- alpha-Al2O3 (space group R-3c), Hf on Al's site next to N on O's site, in its lowest form at each charge: r2SCAN (remark: the supercell may bias an open shell's anisotropy; not checked against measurements) strain derivative of the defect formation energy, dE_f/dε, for biaxial tension in the (001) plane, q = +1, E<sub>F</sub> at the VBM -254 meV/%, minimum ∂E<sub>form</sub>/∂ε over orientations, uniaxial tension along [100] with lateral relaxation, charge state +1, Fermi level at E<sub>v</sub> -105 meV/%, strain coefficient of the formation energy (tension positive) for uniaxial loading along [100] with free lateral relaxation, most positive over orientations, charge +1, Fermi level at E<sub>V</sub> -82 meV/%